Simulation summary

Pt₂Ba₃Sb₄ in C2/m, No. 12 was studied in r2SCAN+rVV10, where its states at the Fermi level equals 0.35 per eV per atom.
Within r2SCAN, NiLa₂Ge₃ in P6/mmm, No. 191 is found to have a states at the Fermi level of 0.41 per eV per atom.